First-principles data

## Ir(111), with a quarter layer of O in fcc hollows (2×2), surface Ir atom (bonded to 9 Ir, and to Si of the adsorbate; 1.2 Å below the adsorbate-free surface's top heavy atom) beside reacted SiH3 (split into Si (on Ir and O), OH (with O from the slab, with no bond to the surface) and 2 × H (on Ir)), coverage 0.98 per nm²
r2SCAN ΔSCF on r2SCAN+rVV10 geometries results
remark: its lab check passed, but had no case like this; other products may be lower
core-level Ir 4f7/2 binding energy (from the Fermi level, calibrated to one measured line): 60.56 eV
core-level Ir 4f7/2 binding-energy shift (relative to the substrate's own line): -0.25 eV
initial-state part of the Ir 4f7/2 shift (relative to the substrate's own line): -0.40 eV
final-state (screening) part of the Ir 4f7/2 shift (relative to the substrate's own line): 0.15 eV